First-principles data

VMoMnFeAl (R3m), neutral V-on-Al antisite, 35-atom cell, from the pure elements by PBEsol -> formation enthalpy 1.02 eV
La2Pd4InGe3 (P-4m2), Pd_Ge (q = 0) (4-fold site), 30 atoms per supercell, pure elements as reference by PBEsol -> formation enthalpy 0.41 eV
Nb2AsP (C2), neutral Nb vacancy (site 2 of 4), 36-atom cell, from the pure elements by HSE06 (remark: doubtful: it includes the strain energy of another functional's geometry) -> formation enthalpy 4.92 eV
V5Cr (Cmmm), neutral V-on-Cr antisite, 24-atom cell, Cr-rich by mBEEF (remark: doubtful: it includes the strain energy of another functional's geometry) -> formation enthalpy -0.16 eV
InGaAl3P5 (P1), V_Ga (q = 0), 40 atoms per supercell, pure elements as reference by r2SCAN (remark: doubtful: the cells may be in different spin or electronic states, so their differences needn't come from the stated change) -> formation enthalpy 5.08 eV
Ge10Si5C (P1), neutral Ge vacancy (site 4 of 10), 32-atom cell, from the pure elements by r²SCAN+SOC (remark: doubtful: it includes the strain energy of another functional's geometry) -> formation enthalpy 2.20 eV
FeCo2Pt (P4/mmm), neutral Co-on-Pt antisite, 32-atom cell, from the pure elements by PBEsol -> formation enthalpy 0.60 eV
Zn6S3SeTe2 (Cm), V_S (q = 0) (site 1 of 3), 24 atoms per supercell, pure elements as reference by PBEsol (remark: doubtful: it relaxed to a cell whose proportions differ from the given one's by over 8%) -> formation enthalpy 3.54 eV